Calculated properties

formula & space group & system & theory & remark & mean atomic volume [Å³/atom] \\
\hline
triclinic Po$_{3}$SeS$_{5}$ & P1, No. 1 & - & rVV10 & - & 27.7 \\
tetragonal PtNiCu$_{2}$ & I4/mmm, No. 139 & - & r2SCAN & - & 12.2 \\
MnV3P2 & I4mm & - & HSE06 & doubtful & 13.2 \\
monoclinic SrGe$_{2}$BrCl$_{5}$ & Cm, No. 8 & - & SCAN+rVV10 & - & 27.2 \\
LaGa6Pd & P4/mmm & - & optB88-vdW & - & 19.9 \\
monoclinic MgZn$_{2}$Se$_{2}$Te & Cm, No. 8 & - & PBEsol & - & 25.5 \\
InGa3As4 & P-4m2 & - & PBEsol & - & 24.0 \\
tetragonal TaSiP & P4/nmm, No. 129 & - & r2SCAN & - & 15.1 \\
chalcopyrite CuBSe$_{2}$ & - & - & SOGGA11 & - & 16.8 \\
trigonal SiGe & P-3m1, No. 164 & (0001) in-plane biaxial strain of +1.5% & PBEsol & - & 21.8 \\
orthorhombic germanium diselenide (GeSe$_{2}$) & Pbcn, No. 60 & - & MACE-MPA-0 (machine-learned potential) & doubtful: it relaxed to a cell whose proportions differ from the given one's by over 8% & 25.5 \\
cubic Zr$_{7}$In & Fm-3m, No. 225 & - & r2SCAN & - & 23.0 \\